* Lu4Zr3TiO14 (space group R-3m): MACE-MPA-0 (machine-learned potential) average volume per atom 12.6 Å³/atom
* Pt-Au-Cu compound Pt₃Au₂Cu₄ (space group C2/m, No. 12), (1 0 0) facet, thickness t = 8.0 Å: PET-OMat-S (machine-learned potential) γ_surf 1.53 J/m²
* CdHg2S2Se (space group Cmc21): hybrid DFT (HSE06) calculated direct band gap 0.797 eV
* Sr₂CuO₂Cl (space group R-3m, No. 166), F_O defect, site fraction 1/8: DFT-PBEsol total spin magnetic moment of the cell 1 μB, maximum local spin moment 0.199 μB
* half-Heusler HfRhAs, (1 1 0) facet, thickness t = 8.5 Å: GAM work function 3.83 eV
* TaNO (space group I41md), (100) surface, 7.8 Å film: HSEsol+SOC (remark: doubtful: it includes the strain energy of another functional's geometry) γ_surf 1.07 J/m²
* Y-Pd-Ga-Al compound YPdGa₂Al₄ (space group P4/mmm, No. 123): DFT-PBEsol calculated bandgap energy 0.00 eV
* ordered SnMoS₂.₅Se₁.₅ (space group Cm, No. 8), sheet, 2-layer stack: r2SCAN+D3(BJ)-ATM (remark: doubtful) ionisation energy 5.34 eV
* MnCo3PtNi3 (space group Pmm2), Ga substituting for Pt, 1 in 4: DFT (r2SCAN) density of states N(E) averaged over approximately E_F ± 0.4 eV 0.792 states/eV per atom, spin polarisation in the vicinity of the Fermi level -58.54 %, total spin magnetic moment of the cell 45.36 μB, maximum local spin moment 3.570 μB
* Nb₂Sb₁₂Te₂₁ (space group R-3, No. 148), distant pair: hybrid DFT (HSE06) (remark: doubtful: it includes the strain energy of another functional's geometry) E_int of the pair (< 0 for attraction) -0.214 eV
* chalcopyrite-type zinc tin antimonide, Si_Sn defect, site fraction 1/8: DFT (r2SCAN) ⟨d_NN⟩ (dopant site, 4-fold coordination) 2.629 Å, change in average atomic volume -1.681 %
* scandium oxychloride, I_Cl defect in a sheet, site fraction 1/8: mTASK (remark: doubtful) EA 3.03 eV
* calcium lead iodide Ca₂PbI₆ (space group P-31m, No. 162), neutral Oᵢ defect, 27-atom supercell, elemental reference states: MACE-MPA-0+D3(BJ) (machine-learned potential) formation enthalpy -0.88 eV
* CsGeTaS5 (space group P-1), (100) surface, 13.2 Å film: PET-MAD-S 1.6 (machine-learned potential) γ_surf 0.24 J/m²
* Pt-In compound Pt₄In (space group Imma, No. 74): SOGGA calculated bandgap energy 0.00 eV
* ordered Rb₀.₅K₀.₅C (space group Pnma, No. 62), (0 1 0) facet, thickness t = 8.6 Å: hybrid DFT (HSE06) calculated direct band gap 3.591 eV
* Cd8Te3Se4S (space group P3m1): DFT (r2SCAN) E_form -0.67 eV atom⁻¹
* Hf-Zr compound HfZr₂ (space group P6/mmm, No. 191), neutral Va_Zr defect, Zr-rich environment, 36 atoms per supercell: hybrid DFT (HSE06) (remark: doubtful: it includes the strain energy of another functional's geometry) formation enthalpy 2.38 eV
* tantalum aluminum sulfide Ta₄AlS₈ (space group I-4m2, No. 119), neutral Nᵢ defect, 26-atom supercell, elemental reference states: r2SCAN+SOC (remark: doubtful: it includes the strain energy of another functional's geometry) formation enthalpy 1.89 eV
* CaFeIrP2 (space group I-4m2), S substituting for P, 1 in 10: optPBE-vdW density of states N(E) averaged over approximately E_F ± 0.4 eV 0.453 states/eV per atom
* Nb-Pt compound NbPt₂ (space group Immm, No. 71), (1 1 0) facet, thickness t = 6.8 Å: HISS calculated bandgap energy 0.00 eV
* platinum tin sulfide PtSnS (space group Pca2₁, No. 29), (1 0 0) facet, thickness t = 9.2 Å: DFT-PBEsol ionisation energy 4.58 eV
* FeNi7 (space group P-6m2), Ag substituting for Ni (site 1 of 4), 14.3% Ag: WC density of states N(E) averaged over approximately E_F ± 0.4 eV 1.366 states/eV per atom, spin polarisation in the vicinity of the Fermi level -63.47 %, total spin magnetic moment of the cell 6.271 μB, maximum local spin moment 2.510 μB
* cobalt palladium phosphide CoPdP (space group P4/nmm, No. 129), (1 0 0) facet, thickness t = 3.6 Å: optB88-vdW (remark: doubtful) density of states N(E) averaged over approximately E_F ± 0.2 eV 0.694 states/eV per atom